Computed values

| compound | symmetry | case | functional | remark | result |
|---|---|---|---|---|---|
| Ru₅Ni₂Al₇ | P4/mmm | substitutional cobalt on the ruthenium site (CoRu) (next to 8 Al, 2 Ni and 4 Ru), 10% Co substitution | DFT (PBEsol) | - | density of states within about 0.4 eV of the Fermi level 0.538 states/eV per atom |
| MgRu6As4 | P-6m2 | Fe substituting for Ru (4-fold site), 1 in 18 | vdW-DF-cx | - | density of states within about 0.4 eV of the Fermi level 0.721 states/eV per atom |
| TiNi₃Zn₂ | P-3m1 | - | DFT (r2SCAN) | - | density of states within about 0.4 eV of the Fermi level 0.662 states/eV per atom |
| TaMoSi₂C₄ | P3m1 | substitutional tungsten on the molybdenum site (WMo), 1/4 substitution | DFT (r2SCAN) | - | density of states within about 0.4 eV of the Fermi level 0.331 states/eV per atom |
| SrNi₂Ge | P6₃/mmc | substitutional palladium on the nickel site (PdNi), 1/16 substitution | hybrid DFT (HSE06) | - | density of states within about 0.4 eV of the Fermi level 0.424 states/eV per atom |
| HfTi6Sn4 | R-3m | - | DFT (PBEsol) | - | density of states within about 0.4 eV of the Fermi level 1.019 states/eV per atom; shear modulus (Hill average) 42.98 GPa; Young's modulus (Hill average) 115.2 GPa; elastic constant C11 193.2 GPa; elastic constant C12 88.07 GPa; elastic constant C13 63.58 GPa |
| K₈Na₃Tl₁₃ | R-3m | neutral sodium-on-thallium antisite defect (NaTl) (next to 4 K, 2 Na and 6 Tl), 24 atoms per supercell | WC | - | density of states within about 0.4 eV of the Fermi level 0.419 states/eV per atom |
| Mo₅Cr₄ | I4/mmm | substitutional tungsten on the molybdenum site (WMo) (14-fold site), 20% W substitution | r²SCAN+rVV10 | - | density of states within about 0.4 eV of the Fermi level 0.658 states/eV per atom |
| Ti3Hf2C2N3 | R-3m | - | r²SCAN+SOC | - | density of states within about 0.4 eV of the Fermi level 0.313 states/eV per atom |
| ScZr₇ | Immm | - | DFT (PBEsol) | - | density of states within about 0.4 eV of the Fermi level 1.063 states/eV per atom |
| In₄Al₂N₅As | Cm | neutral indium-on-aluminum antisite defect (InAl) (3-fold site), 36 atoms per supercell | DFT (PBEsol) | - | density of states within about 0.4 eV of the Fermi level 0.075 states/eV per atom |
| Ti₂Pt₂Se₇Te | Pm | - | rVV10 | - | density of states within about 0.4 eV of the Fermi level 0.448 states/eV per atom |
| Ba3TaSn2O9 | P4/mmm | neutral Ta interstitial, 30-atom cell | DFT (r2SCAN) | - | density of states within about 0.4 eV of the Fermi level 0.070 states/eV per atom |
| AgPSe | Pnma | - | DFT (PBEsol) | doubtful: the average over energy may be far from the value at the Fermi level itself, and can even change the other way | density of states within about 0.4 eV of the Fermi level 0.166 states/eV per atom |
| Ru2Zn11In | Pmma | middle pair | hybrid DFT (HSE06) | - | density of states within about 0.4 eV of the Fermi level 0.296 states/eV per atom |
| Ta2PdC | R-3m | neutral Ta vacancy, 28-atom cell | r²SCAN+SOC | - | density of states within about 0.4 eV of the Fermi level 0.490 states/eV per atom |
| UFe₂B₆ | Immm | neutral interstitial boron (Bᵢ), 27 atoms per supercell | DFT (r2SCAN) | - | density of states within about 0.4 eV of the Fermi level 0.505 states/eV per atom; spin polarisation near the Fermi level 26.29 %; net spin moment of the cell 8.523 μB; largest spin moment on one atom 1.775 μB |
| NbW | P4/nmm | - | WC | - | density of states within about 0.4 eV of the Fermi level 0.683 states/eV per atom |
| Y₂Pd₆P₃ | P31m | substitutional tantalum on the yttrium site (TaY), 1/6 substitution | DFT (r2SCAN) | - | density of states within about 0.4 eV of the Fermi level 0.437 states/eV per atom |
| TaPd₂ | Immm | substitutional tin on the palladium site (SnPd), 1/18 substitution | hybrid DFT (HSE06) | - | density of states within about 0.4 eV of the Fermi level 0.412 states/eV per atom |
| YGa₂Sb | P4/mmm | substitutional germanium on the antimony site (GeSb), 1/8 substitution | hybrid DFT (HSE06) | - | density of states within about 0.4 eV of the Fermi level 0.330 states/eV per atom |
| Pt3Al | Pm-3m | Ga substituting for Pt, 1 in 24 | DFT (PBEsol) | - | density of states within about 0.4 eV of the Fermi level 0.471 states/eV per atom |
| CoNi2Cu | P4/mmm | Pd substituting for Cu, 1 in 8 | DFT (r2SCAN) | - | density of states within about 0.4 eV of the Fermi level 0.843 states/eV per atom; spin polarisation near the Fermi level -65.54 %; net spin moment of the cell 25.14 μB; largest spin moment on one atom 2.026 μB |
| beta-Ti₃Au | Pm-3n | substitutional lead on the gold site (PbAu), 1/8 substitution | rev-vdW-DF2 | - | density of states within about 0.4 eV of the Fermi level 1.067 states/eV per atom |